DFT results

formula	symmetry	system	theory	remark	result
Mg4Sn3GeAs8	No. 1	+2% strain applied along the [001] axis	PET-OMat-S (machine-learned potential)	-	atomic volume 28 Å³/atom
PbBeSTe	No. 160	at 0.5 GPa	PBEsol	-	calculated energy band gap 0.0 eV
Bi2Sb4SeTe8	No. 156	-	PET-OMat-S+D3(BJ) (machine-learned potential)	-	wavenumber of the lowest-lying optical phonon at the Brillouin zone centre (negative if imaginary) 16.89 cm⁻¹
Ag3InGa2Se6	No. 12	-	BEEF-vdW	-	calculated energy band gap 0.0 eV
C5FeO5	No. 15	at 4 GPa	HSE06+D3	doubtful	orientationally averaged effective hole mass (harmonic average) 4.928 m0
Cs2PdF3Cl	No. 38	-	r²SCAN	doubtful	electron effective mass m* 2.48 m0
Mg2SnSiN4	No. 82	-	PBEsol	without LO-TO splitting	ω_max(Γ) 768 cm⁻¹
RuMn3Ag2	No. 6	-	PET-OMat-S (machine-learned potential)	doubtful	wavenumber of the lowest-lying optical phonon at the Brillouin zone centre (negative if imaginary) 68.00 cm⁻¹
ordered YAs0.5Sb0.5	No. 166	-	RPA@r2SCAN	-	formation energy from the elements -1.5 eV atom⁻¹
TiGaBr6	No. 148	-	PBEsol	-	formation energy from the elements -1.1 eV atom⁻¹
TiNb3CN3	No. 156	-3.6% strain applied along the [11-20] axis	r²SCAN	-	calculated energy band gap 0.0 eV
C3H20N4S10	No. 42	at 1 GPa	MACE-MPA-0+D3(BJ) (machine-learned potential)	without LO-TO splitting	ω_max(Γ) 3110 cm⁻¹
Rb3TeO3F3	No. 146	-	PBEsol	-	low-frequency dielectric constant 8
ordered TiIn0.8Ga0.2	No. 123	-	HSE06	-	calculated energy band gap 0.0 eV
H8Co3P2O12	No. 14	-	PBEsol	without LO-TO splitting	ω_max(Γ) 3158 cm⁻¹
Ba2CPNIBr	No. 6	-	r²SCAN	-	electron effective mass m* 1.58 m0
Fe3Co3Pt2	No. 69	-	HSE06	doubtful: the cells may be in different spin or electronic states, so their differences needn't come from the stated change	net magnetization 2.0 μB per atom
TaIr3Al2	No. 123	at 20 GPa	PET-OMAD-S (machine-learned potential)	-	atomic volume 13 Å³/atom
KNaLiAu3P2	No. 160	-	MS2	doubtful: it includes the strain energy of another functional's geometry	formation energy from the elements -0.4 eV atom⁻¹
SrMnP	P4/nmm	at 4.5 GPa	HSE06	doubtful: the cell isn't fully relaxed	DOS within ~0.2 eV of E_F 0.391 states/eV per atom; spin polarization near E_F -38.39 %; largest local magnetic moment (spin contribution) 3.732 μ_B
Y6As2P3Te	No. 12	-	r²SCAN	-	K_0 84 GPa
Ca4AuCu3	No. 25	-	MS0	-	DOS within ~0.2 eV of E_F 0.537 states/eV per atom
WAlGe	No. 107	-	PBEsol+SOC	-	DOS within ~0.2 eV of E_F 0.451 states/eV per atom; average Fermi velocity 3.940 10⁵ m/s
Fe5Ni4Si3	No. 44	Imm2 ordering, 67% unlike pairs	r²SCAN	doubtful: it includes the strain energy of another functional's geometry	formation energy from the elements -0.3 eV atom⁻¹